First-principles data

According to HSE06, manganese mercury fluoride (MnHgF$_2$) [C2/m, #12] ((001) in-plane biaxial strain of +3%, no out-of-plane cell relaxation) has a magnetization M of 0.00 Bohr magnetons per atom.
According to HSE06, tungsten molybdenum chromium nitride (W$_2$MoCrN$_4$) [P-62m, #189] (remark: doubtful) has a magnetization M of 0.26 Bohr magnetons per atom.